Task: estimate the DFT-r2SCAN result for B2Ba3FLiO11Ta2 (space group Amm2).
Answer: electronic permittivity by r2SCAN 3.58

Q: What does DFT-r2SCAN give for NaCaWReO8 (space group I-4)?
A: The formation energy is -2.40 eV/atom.